Calculated properties

amorphous phase of InGaZnO4 (270 K/ps quench), In atom (neighbours O at 2.02, 2.06, 2.09 and 2.10 Å; nearest metal In at 3.08 Å; 2.66 Å from the defect) at an O vacancy (charge +1; the missing O was bonded to 1 In and 2 Zn; nearest metals Zn at 1.9 Å, Zn at 2.0 Å, In at 2.7 Å, Ga at 3.6 Å and Zn at 3.6 Å) | DFT-r2SCAN (remark: a learned potential made the glass; this form is never the stable one in HSE06) | s-projected atomic spin population (PAW sphere) 0.002 electrons | p-projected spin density integrated over the atomic PAW sphere 0.001 electrons | on-site d spin population (PAW sphere) 0.001 electrons
the gas-phase dissociative electron attachment e⁻ + RhCp(CO)(CNMe) → RhCp(CO)⁻ + CNMe, CNMe: methyl isocyanide | ωB97M-V//ωB97X-D3(BJ) (remark: not checked against measurements) | 0 K thermochemical threshold energy 0.75 eV
neutral S atom interacting with a neutral V atom in vacuum, lowest-energy state found, with respect to the isolated atoms | scalar-relativistic ωB97M-V (remark: not checked against measurements) | E_int at R = 0.2 Å 7156.0 eV | E_int at R = 0.25 Å 4595.6 eV | E_int at R = 0.3 Å 3044.3 eV | E_int at R = 0.35 Å 2070.1 eV | E_int at R = 0.4 Å 1460.0 eV | E_int at R = 0.45 Å 1064.0 eV
dissociation of adsorbed CH3CNCH2 into adsorbed CH3CNCH and an adsorbed H atom on Ni-terminated δ-Ni2Si(100) (axes b < a < c) | r²SCAN+rVV10//rev-vdW-DF2 (remark: not checked against measurements) | surface reaction energy ΔE, each adsorbate in its own cell 0.50 eV
tetragonal (P42/nmc) HfO2 with Ti on 6.25% of the cation sites, clamped to the polar phase's (111) plane at +1% biaxial strain, in its own lowest orientation, one quasi-random Hf30Ti2O64 cell | HSE06 on r²SCAN+rVV10 geometries (remark: the same calculation in r2SCAN+rVV10 missed its lab check; the tetragonal cell is distorted, and is tetragonal only on average) | energy relative to the polar orthorhombic Pca2_1 film 49.7 meV per formula unit
dissociation of adsorbed Mo(acac)3 into adsorbed Mo(acac)2 and adsorbed acac on Mo(110), acac: acetylacetonate | r²SCAN+rVV10//rev-vdW-DF2 (remark: this method puts whole depositions too far uphill) | surface reaction energy ΔE, each adsorbate in its own cell -1.04 eV
β-Si3N4, Au substitutional on Si (Au_Si), charge +1, spin 1, about C1 symmetry, nucleus: Si with 4 N at 1.69 to 1.77 Å, 3.3 Å from the atom with the most spin | r²SCAN on HSE06 geometries (remark: the isotropic part lacks core polarization) | ²⁹Si isotropic hyperfine coupling constant 10.7 MHz | silicon-29 dipolar hyperfine coupling constant (A∥ − A_iso)/2 -0.70 MHz
a-Al2O3 with an OH site density of 7.2 sites/nm², Mo(CO)6 adsorbed on a full inhibitor layer of hexanethiol (bound by HexSH + OH* → C6H13S* + H2O; 4.5 per nm²), A = 1.11 nm² per cell | rev-vdW-DF2//r²SCAN+rVV10 (remark: not checked against measurements; one patch of a glass that a learned potential made; the slab has a lower form) | ΔE_ads for the molecularly adsorbed state (negative = stable) -0.37 eV